DFT results

Formula  Case  Method  Result
gaseous Ti(NCO)4  name: tetrakis(isocyanato)titanium  ωB97X-D3(BJ)  r(Ti-N) (center to ligand) 1.865 Å; smallest ∠(N–Ti–N) 109 °; maximum N–Ti–N valence angle 110 °
fourth transition state in the aqueous cleavage of the Ti-N bond of Ti(OOH)(OH)2-NHTi(OH)3 (a cluster model of titanium nitride in peroxide) by HO2⁻ (keeping its O-O bond)  3 further explicit waters, etchant at 1 mol/L, a path on which the metal first binds the new group; at this point: Ti-N breaks  B3LYP-D4/C-PCM  titanium–nitrogen separation along the bond to the leaving group 3.260 Å; imaginary-mode frequency ν$_i$ (magnitude) 73 1/cm
gas-phase reaction Ti(N(CH3)2)4 + SiH(NH2)3 → TiH(N(CH3)2)3 + Si(NH2)3(N(CH3)2)  second reactant: a molecular model of a hydride on nitride; surface modeled: silicon nitride  ωB97X-D3(BJ)  first reactant's reacting Ti–N bond length 1.90 Å; Ti-N Mayer BO (reacting bond, reactant 1) 0.96; Ti partial charge in the first reactant (Hirshfeld scheme) 0.51 e; r(Si-H) for the reacting bond of reactant 2 1.49 Å; MBO(Si–H) for the reacting bond in the second reactant 0.95; Hirshfeld (stockholder) charge of silicon in the second reactant 0.42 e
the reactant complex of the gas-phase ligand exchange Ti(N(CH3)2)3Cp + AlH3 → TiH(N(CH3)2)2Cp + AlH2(N(CH3)2)  singlet  ωB97X-D3(BJ)  Ti–N distance (bond broken in the reaction) 2.09 Å; titanium-nitrogen bond order from Mayer analysis for the bond that the reaction breaks 0.60; Al–H distance (bond broken in the reaction) 1.61 Å; aluminum-hydrogen bond order from Mayer analysis for the bond that the reaction breaks 0.87; titanium–hydrogen distance for the bond that the reaction forms 3.35 Å; Ti-H Mayer bond order (bond formed by the reaction) 0.10